| crystal | symmetry | case | functional | remark | result |
|---|---|---|---|---|---|
| hexagonal C1 Si1 | P6_3mc | nitrogen substituting for carbon at a double Shockley-type stacking fault on (0001), (6,2) in Zhdanov notation,, polytype 4H, Zhdanov numbers along the outward normal of the Si face, net charge +1 | HSE06 on r2SCAN geometries (VASP) | not checked against measurements; uncertain by about 0.01 eV from the potential step across the fault | segregation energy (on the site nearest the fault plane, negative if bound, from the bulk's hexagonal site, from the side of the polar fault on which the guest's energy is lower) 0.157 eV; segregation energy (on the lowest site near the fault, negative if bound, from the bulk's hexagonal site, from the side of the polar fault on which the guest's energy is lower) 0.034 eV |
| hexagonal Al1 N1 | P6_3mc | Te substituting for N at the I2 intrinsic stacking fault on (0001), charge state +1 | r2SCAN | not checked against measurements | dopant segregation energy at the site closest to the fault plane, taken from the side of the polar fault with the lower dopant energy, negative values meaning segregation is favored -0.156 eV |
| cubic Ge | Fd-3m | interstitial Pt atom at an intrinsic stacking fault (ISF) on (111), charge state 0 | r2SCAN (VASP) | not checked against measurements | segregation energy at the lowest-energy site in the fault (negative = bound) -0.356 eV |
| Ru | P63/mmc | Re on Ru's site at the I2 stacking fault on (0001) | RPBE on r2SCAN geometries | not checked against measurements; the reference site may not be converged | E_seg at the site nearest the fault plane, negative for binding 0.026 eV; ΔE_seg (most favorable site near the fault, negative = segregation favored) -0.021 eV |
| substitutional O at the Si site 3.0 Å below the Co/Si-terminated CoSi(100) surface | - | O moves off-site on relaxation | r2SCAN+rVV10 on rescaled rev-vdW-DF2 geometries | the same calculation in rev-vdW-DF2 missed its lab check on pure metals; the slab may have a lower magnetic state | seg. energy (ref. like site at depth 4.4 Å, negative favors this site) -0.55 eV |
| Au | Fm-3m | W on Au's site at the top of the slip by 1/6[11-2] on (111) | r2SCAN | not checked against measurements | E_seg at the site nearest the fault plane, negative for binding 0.141 eV; ΔE_seg (most favorable site near the fault, negative = segregation favored) 0.011 eV; change in fault energy per 1% of sites, estimated for a dilute random solid solution 7.4 mJ/m² |
| cubic Cu | Fm-3m | Mo substituting for Cu at the unstable stacking fault for 1/2[1-10] slip on (110) | r2SCAN | not checked against measurements | E_seg at the site nearest the fault plane, negative for binding 0.096 eV; ΔE_seg (most favorable site near the fault, negative = segregation favored) -0.056 eV |
| substitutional O at the Si site 0.3 Å below the Ni/Si-terminated NiSi(111) surface | - | axis convention b < a < c, O relaxes away from the substitutional site | rev-vdW-DF2 | this method missed its lab check on pure metals; reference state: a whole plane shifted sideways, so it may depend on the slab's size | seg. energy (ref. like site at depth 4.9 Å, negative favors this site) -2.62 eV |
| cubic Ir | Fm-3m | Re_Ir at the (111) CTB | PBEsol on r2SCAN geometries | not checked against measurements; the reference site may not be converged | E_seg at the site nearest the fault plane, negative for binding -0.083 eV |
| cubic Al1 Ni1 | Pm-3m | substitutional Hf on the Al sublattice at an anti-phase boundary on (110), R = 1/2[1-11], after in-plane sliding away from the ideal structure | PBEsol on r2SCAN geometries | not checked against measurements | E_seg at the site nearest the fault plane, negative for binding -0.169 eV |
| cubic Al3 Sc1 | Pm-3m | Cr_Al at the (111) SISF, one half-crystal displaced by 1/3[-1-12] relative to the other | r2SCAN | not checked against measurements | E_seg at the site nearest the fault plane, negative for binding -0.173 eV; change in fault energy per 1% of sites, estimated for a dilute random solid solution -9.9 mJ/m² |
| GaN | P63mc | interstitial Li at the inversion domain boundary of the type IDB* on (10-10), charge +1 | PBEsol on r2SCAN geometries | not checked against measurements | segregation energy at the lowest-energy site in the fault (negative = bound) -0.362 eV |